## Ba$_2$Cu$_2$CmNbO$_8$ (P4/mmm)
r²SCAN results
convex hull distance ΔE$_{hull}$: 0.0 meV/atom
cohesive energy of the solid: 5.76 eV atom⁻¹
density: 7.71 g/cm3
total magnetic moment: 0.00 μB per formula unit
E$_{form}$ (SOC): -2.553 eV atom⁻¹

## PbAl$_{12}$O$_{19}$ (P6$_3$/mmc)
r²SCAN results
convex hull distance ΔE$_{hull}$: 6 meV/atom
cohesive energy of the solid: 6.30 eV atom⁻¹
density: 4.68 g/cm3
E$_{form}$ (SOC): -3.163 eV atom⁻¹
measured: density = 4590 kg/m³, or 4.59 g/cm³